Fe₂CrO₃F₃ (P-1) / BEEF-vdW / formation energy from the elements: -1.93 eV/atom
Fe(OH)₂F (C2) / r2SCAN / formation energy from the elements: -1.55 eV/atom
Ba₂BiO₄ (Cmce) / r2SCAN / formation energy from the elements: -2.23 eV/atom
LuCuTe2 (P63mc) / r2SCAN / formation energy from the elements: -0.96 eV/atom
LaBiSb₄ (P2₁/m) / r2SCAN / formation energy from the elements: -0.50 eV/atom
Ni3Co3O8 (R-3m) / r2SCAN+U / formation energy from the elements: -1.16 eV/atom
Sr₂MnZn₂As₂O₂ (I4/mmm) / r2SCAN / formation energy from the elements: -1.56 eV/atom
CoS₂ (C2/m) / PBEsol / formation energy from the elements: -0.51 eV/atom; vs measured: CoS2 (Pa-3): formation enthalpy = -153.2 kJ/mol, or -0.5293 eV/atom (298 K)
Be₅B₂ (I4₁/amd) / PBE / formation energy from the elements: 0.04 eV/atom
cubic Laves phase SrPd₂ (Fd-3m) / PBE / formation energy from the elements: -0.64 eV/atom
Zr₅MnSn₃ (P6₃/mcm) / r2SCAN / formation energy from the elements: -0.49 eV/atom
Rb₂ZrO₃ (Cmc2₁) / r2SCAN / formation energy from the elements: -2.67 eV/atom
NbReSi (Ima2) / r2SCAN / formation energy from the elements: -0.57 eV/atom
Mn₃Co₃Al₂ (Pn-3m) / r2SCAN / formation energy from the elements: -0.32 eV/atom
zircon-type YVO₄ / r2SCAN+U / formation energy from the elements: -3.22 eV/atom
KBa₂Tl (Fm-3m) / r2SCAN / formation energy from the elements: -0.16 eV/atom